First-principles data

Task: estimate the HSE06 on r2SCAN geometries result for an O atom (bonded to 2 In, 1 Ga and 1 Zn; 3.12 Å from the defect) at interstitial H (charge +1; as a hydroxyl; nearest metals Zn at 2.6 Å, Zn at 2.6 Å, In at 2.8 Å, In at 2.9 Å and Ga at 3.2 Å) in amorphous InGaZnO4 of low density (5.24 g/cm³) (remark: such values missed their lab check; a learned potential made the glass).
Answer: nuclear quadrupole coupling constant C_Q of ¹⁷O 2.29 MHz

Q: What does r²SCAN give for an O atom (bonded to 3 In and 1 Zn; 2.66 Å from the defect) at interstitial H (charge -1; as H on metal; nearest metals In at 1.9 Å, In at 1.9 Å, In at 2.9 Å, Zn at 3.3 Å and Ga at 3.4 Å) in amorphous In-Ga-Zn oxide (In:Ga:Zn = 2:1:1) (remark: such values missed their lab check; a learned potential made the glass; usually not the lowest form at this charge; the sign means little, as η is near 1)?
A: The nuclear quadrupole coupling constant C_Q of ¹⁷O is -2.60 MHz and the quadrupole asymmetry parameter η is 0.91.